Computed values

Pca2₁ Hf0.5Zr0.5O2 with Ca on 3.12% and W on 3.12% of the cation sites, fully relaxed (zero stress), one Hf15Zr15CaWO64 SQS realization, single ferroelectric domain, Voigt axes 1 ∥ long lattice vector and 3 ∥ P counted from fluorite
functional: DFT-LDA
remark: not checked against measurements
stress-form piezoelectric constant (e33): -1.63 C/m²
stress-form piezoelectric constant (e31): -1.45 C/m²
stress-form piezoelectric constant (e32): -1.52 C/m²
stress-form piezoelectric constant (e15): -0.19 C/m²
stress-form piezoelectric constant (e24): 0.74 C/m²

N,H-codoped polar orthorhombic ZrO2 (Pca2_1) with N on 1.56% and H on 1.56% of the anion sites, zero stress, Zr32O62NH supercell, single domain, axis 1 ∥ long axis, axis 3 ∥ P (fluorite reference)
functional: r2SCAN meta-GGA
remark: not checked against measurements
stress-form piezoelectric constant (e33): -1.27 C/m²
stress-form piezoelectric constant (e31): -1.80 C/m²
stress-form piezoelectric constant (e32): -1.82 C/m²
stress-form piezoelectric constant (e15): -0.29 C/m²
stress-form piezoelectric constant (e24): 0.69 C/m²

Pca2₁ ZrO2 with Sr on 6.25% and W on 6.25% of the cation sites, fully relaxed (zero stress), one Zr28Sr2W2O64 SQS realization, single ferroelectric domain, Voigt axes 1 ∥ long lattice vector and 3 ∥ P counted from fluorite
functional: DFT (PBEsol)
remark: not checked against measurements
stress-form piezoelectric constant (e33): -1.84 C/m²
stress-form piezoelectric constant (e31): -2.09 C/m²
stress-form piezoelectric constant (e32): -1.83 C/m²
stress-form piezoelectric constant (e15): -0.27 C/m²
stress-form piezoelectric constant (e24): 0.82 C/m²

Pca2₁ HfO2 with Y on 6.25% and V on 6.25% of the cation sites, fully relaxed (zero stress), one Hf28Y2V2O64 SQS realization, single ferroelectric domain, Voigt axes 1 ∥ long lattice vector and 3 ∥ P counted from fluorite
functional: DFT (PBEsol)
remark: not checked against measurements; functionals disagree widely
stress-form piezoelectric constant (e33): -1.23 C/m²

Nd-doped polar orthorhombic ZrO2 (Pca2₁) with Nd on 6.25% of cation sites and charge-compensating vacancies on 1.56% of O sites, single-domain (001) epitaxial film at 0% in-plane biaxial strain, single Zr30Nd2O63 SQS, 1 ∥ long axis, 3 ∥ polarization defined relative to the fluorite phase
functional: DFT (PBEsol)
remark: not checked against measurements
stress-form piezoelectric constant (e33): -1.59 C/m²
stress-form piezoelectric constant (e31): -1.36 C/m²
stress-form piezoelectric constant (e32): -1.76 C/m²
stress-form piezoelectric constant (e15): -0.24 C/m²
stress-form piezoelectric constant (e24): 0.75 C/m²

Pca2₁ Hf0.5Zr0.5O2 with Al on 12.5% and Mo on 6.25% of the cation sites, fully relaxed (zero stress), one Hf13Zr13Al4Mo2O64 SQS realization, single ferroelectric domain, Voigt axes 1 ∥ long lattice vector and 3 ∥ P counted from fluorite
functional: r2SCAN+rVV10
remark: not checked against measurements
stress-form piezoelectric constant (e33): -2.05 C/m²
stress-form piezoelectric constant (e31): -2.91 C/m²
stress-form piezoelectric constant (e32): -2.07 C/m²
stress-form piezoelectric constant (e15): -0.58 C/m²
stress-form piezoelectric constant (e24): 0.62 C/m²

ZrO2 in the polar orthorhombic Pca2_1 structure with Mg replacing 3.12% of the cations and O vacancies on 1.56% (compensating) and 1.56% (uncompensated) of the O sites, fully relaxed (zero stress), one Zr31MgO62 SQS realization, single ferroelectric domain, Voigt axes 1 ∥ long lattice vector and 3 ∥ P counted from fluorite
functional: r2SCAN+rVV10
remark: not checked against measurements
stress-form piezoelectric constant (e33): -1.65 C/m²
stress-form piezoelectric constant (e31): -1.33 C/m²
stress-form piezoelectric constant (e32): -1.72 C/m²
stress-form piezoelectric constant (e15): -0.20 C/m²
stress-form piezoelectric constant (e24): 0.75 C/m²

ZrO2:Sn (Pca2₁, Sn on 6.25% of cation sites), single-domain (111) epitaxial film at 0% in-plane biaxial strain, single Zr30Sn2O64 SQS, 1 ∥ long axis, 3 ∥ polarization defined relative to the fluorite phase
functional: r2SCAN+rVV10
remark: not checked against measurements
stress-form piezoelectric constant (e33): -2.09 C/m²
stress-form piezoelectric constant (e31): -2.42 C/m²
stress-form piezoelectric constant (e32): -2.18 C/m²
stress-form piezoelectric constant (e15): -0.37 C/m²
stress-form piezoelectric constant (e24): 0.61 C/m²

ZrO2 in the polar orthorhombic Pca2_1 structure with S substituted on 1.56% of the anion sites, zero stress, Zr32O63S supercell, single domain, axis 1 ∥ long axis, axis 3 ∥ P (fluorite reference)
functional: r2SCAN+rVV10
remark: not checked against measurements
stress-form piezoelectric constant (e33): -1.71 C/m²
stress-form piezoelectric constant (e31): -1.64 C/m²
stress-form piezoelectric constant (e32): -1.92 C/m²
stress-form piezoelectric constant (e15): -0.26 C/m²
stress-form piezoelectric constant (e24): 0.74 C/m²

HfO2 in the polar orthorhombic Pca2_1 structure with Ca replacing 3.12% of the cations and O vacancies on 1.56% (compensating) and 3.12% (uncompensated) of the O sites, fully relaxed (zero stress), one Hf31CaO61 SQS realization, single ferroelectric domain, Voigt axes 1 ∥ long lattice vector and 3 ∥ P counted from fluorite
functional: r2SCAN meta-GGA
remark: not checked against measurements
stress-form piezoelectric constant (e33): -1.34 C/m²
stress-form piezoelectric constant (e31): -1.50 C/m²
stress-form piezoelectric constant (e32): -1.33 C/m²
stress-form piezoelectric constant (e15): -0.25 C/m²
stress-form piezoelectric constant (e24): 0.55 C/m²

polar orthorhombic (Pca21) HfO2 with S on 3.12% of the anion sites, stress-free, Hf32O62S2 cell, single domain, axis 1 the long one and 3 along the polarization as counted from fluorite
functional: r2SCAN meta-GGA
remark: not checked against measurements
stress-form piezoelectric constant (e33): -1.41 C/m²
stress-form piezoelectric constant (e31): -1.64 C/m²
stress-form piezoelectric constant (e32): -1.52 C/m²
stress-form piezoelectric constant (e15): -0.25 C/m²
stress-form piezoelectric constant (e24): 0.67 C/m²

Ba-doped polar orthorhombic Hf0.75Zr0.25O2 (Pca2₁) with Ba on 6.25% of cation sites and charge-compensating vacancies on 3.12% of O sites, fully relaxed (zero stress), one Hf23Zr7Ba2O62 SQS realization, single ferroelectric domain, Voigt axes 1 ∥ long lattice vector and 3 ∥ P counted from fluorite
functional: r2SCAN+rVV10
remark: not checked against measurements
stress-form piezoelectric constant (e33): -1.53 C/m²
stress-form piezoelectric constant (e31): -1.53 C/m²
stress-form piezoelectric constant (e32): -1.86 C/m²
stress-form piezoelectric constant (e15): -0.30 C/m²
stress-form piezoelectric constant (e24): 0.48 C/m²

Al- and F-doped o-Hf0.5Zr0.5O2 (Pca2₁), Al on 6.25% of cation sites and F on 3.12% of anion sites, fully relaxed (zero stress), one Hf15Zr15Al2O62F2 SQS realization, single ferroelectric domain, Voigt axes 1 ∥ long lattice vector and 3 ∥ P counted from fluorite
functional: r2SCAN+rVV10
remark: not checked against measurements
stress-form piezoelectric constant (e33): -1.52 C/m²
stress-form piezoelectric constant (e31): -2.11 C/m²
stress-form piezoelectric constant (e32): -1.73 C/m²
stress-form piezoelectric constant (e15): -0.39 C/m²
stress-form piezoelectric constant (e24): 0.60 C/m²

Al- and H-doped o-ZrO2 (Pca2₁), Al on 6.25% of cation sites and H on 3.12% of anion sites, fully relaxed (zero stress), one Zr30Al2O62H2 SQS realization, single ferroelectric domain, Voigt axes 1 ∥ long lattice vector and 3 ∥ P counted from fluorite
functional: HSE06 hybrid DFT
remark: not checked against measurements
stress-form piezoelectric constant (e33): -1.70 C/m²
stress-form piezoelectric constant (e31): -1.90 C/m²
stress-form piezoelectric constant (e32): -1.72 C/m²
stress-form piezoelectric constant (e15): -0.31 C/m²
stress-form piezoelectric constant (e24): 0.68 C/m²

Pca2₁ HfO2 with Sr on 3.12% and Nb on 6.25% of the cation sites, fully relaxed (zero stress), one Hf29Nb2SrO64 SQS realization, single ferroelectric domain, Voigt axes 1 ∥ long lattice vector and 3 ∥ P counted from fluorite
functional: HSE06 hybrid DFT
remark: not checked against measurements
stress-form piezoelectric constant (e33): -1.32 C/m²
stress-form piezoelectric constant (e31): -2.20 C/m²
stress-form piezoelectric constant (e32): -1.52 C/m²
stress-form piezoelectric constant (e15): -0.31 C/m²
stress-form piezoelectric constant (e24): 0.63 C/m²

wurtzite ZnO alloyed with Cd at 8.33% of the cation sites, (0001) film, +2% biaxial strain, one Zn44Cd4O48 SQS, single-domain
functional: DFT (PBEsol)
remark: not checked against measurements; the gap is narrow, which makes responses unsure
stress-form piezoelectric constant (e33): 1.58 C/m²
stress-form piezoelectric constant (e31): -0.47 C/m²
stress-form piezoelectric constant (e15): -0.43 C/m²
piezoelectric stress constant e31,f of a clamped thin film: -1.41 C/m²

strontium- and zirconium-codoped wurtzite GaN, with 8.33% and 8.33% of cation sites occupied, respectively, stress-free, Ga40Sr4Zr4N48 SQS supercell, one configuration, monodomain
functional: HSE06 hybrid DFT
remark: not checked against measurements
stress-form piezoelectric constant (e33): 0.90 C/m²
stress-form piezoelectric constant (e31): -0.40 C/m²
stress-form piezoelectric constant (e15): -0.31 C/m²
piezoelectric stress constant e31,f of a clamped thin film: -0.72 C/m²

Ba-doped polar orthorhombic HfO2 (Pca2₁) with Ba on 6.25% of cation sites and charge-compensating vacancies on 3.12% of O sites, single-domain (111) epitaxial film at +2% in-plane biaxial strain, single Hf30Ba2O62 SQS, 1 ∥ long axis, 3 ∥ polarization defined relative to the fluorite phase
functional: DFT (PBEsol)
remark: not checked against measurements; the polar phase is strongly distorted; functionals disagree widely
stress-form piezoelectric constant (e33): -2.12 C/m²

La-doped wurtzite Zn0.67Mg0.33O with La on 4.17% of cation sites and charge-compensating vacancies on 2.08% of cation sites, stress-free, Zn29Mg16La2O48 SQS supercell, one configuration, monodomain
functional: DFT (PBEsol)
remark: not checked against measurements
stress-form piezoelectric constant (e33): 1.56 C/m²
stress-form piezoelectric constant (e31): -0.46 C/m²
stress-form piezoelectric constant (e15): -0.41 C/m²
piezoelectric stress constant e31,f of a clamped thin film: -1.32 C/m²

wurtzite GaN with 4.17% of the anions replaced by As, Ga48N46As2 supercell, cell relaxed to zero stress, no domain walls
functional: r2SCAN meta-GGA
remark: not checked against measurements
stress-form piezoelectric constant (e33): 0.73 C/m²
stress-form piezoelectric constant (e31): -0.36 C/m²
stress-form piezoelectric constant (e15): -0.25 C/m²
piezoelectric stress constant e31,f of a clamped thin film: -0.53 C/m²

calcium- and zirconium-codoped wurtzite GaN, with 16.7% and 16.7% of cation sites occupied, respectively, (0001) film, 0% biaxial strain, one Ga32Ca8Zr8N48 SQS, single-domain
functional: DFT-LDA
remark: not checked against measurements
stress-form piezoelectric constant (e33): 1.63 C/m²
stress-form piezoelectric constant (e31): -0.64 C/m²
stress-form piezoelectric constant (e15): -0.33 C/m²
piezoelectric stress constant e31,f of a clamped thin film: -1.54 C/m²

Sc-doped wurtzite ZnO with Sc on 8.33% of cation sites and charge-compensating vacancies on 4.17% of cation sites, stress-free, Zn42Sc4O48 SQS supercell, one configuration, monodomain
functional: r2SCAN meta-GGA
remark: not checked against measurements; functionals disagree widely
stress-form piezoelectric constant (e33): 2.07 C/m²

polar orthorhombic (Pca21) HfO2 with Sn on 6.25% of the cation sites, (001) film at 0% biaxial strain, one quasi-random Hf30Sn2O64 cell, single domain, axis 1 the long one and 3 along the polarization as counted from fluorite
functional: DFT (PBEsol)
remark: not checked against measurements
stress-form piezoelectric constant (e33): -1.54 C/m²
stress-form piezoelectric constant (e31): -1.95 C/m²
stress-form piezoelectric constant (e32): -1.51 C/m²
stress-form piezoelectric constant (e15): -0.30 C/m²
stress-form piezoelectric constant (e24): 0.60 C/m²

N,H-codoped polar orthorhombic HfO2 (Pca2_1) with N on 1.56% and H on 1.56% of the anion sites, zero stress, Hf32O62NH supercell, single domain, axis 1 ∥ long axis, axis 3 ∥ P (fluorite reference)
functional: HSE06 hybrid DFT
remark: not checked against measurements
stress-form piezoelectric constant (e33): -1.11 C/m²
stress-form piezoelectric constant (e31): -1.75 C/m²
stress-form piezoelectric constant (e32): -1.36 C/m²
stress-form piezoelectric constant (e15): -0.29 C/m²
stress-form piezoelectric constant (e24): 0.51 C/m²